DFT results

Calculations on the Mg-Ga pair (Mg_Al–Ga_Al) in wurtzite AlN (charge 0, spin 1/2, about Cs symmetry, nucleus: N with 3 Al at 1.84 to 1.88 Å and 1 Mg at 1.99 Å, 3.31 Å from the atom with the most spin, mean of 2 alike) with DD-PBE0 on HSE06 geometries yield an isotropic ¹⁴N hyperfine coupling a of 1.62 MHz, an axial ¹⁴N hyperfine coupling b (A∥ = a + 2b) of 2.29 MHz and a net spin on the atom (in its Voronoi cell) of 0.042 electrons.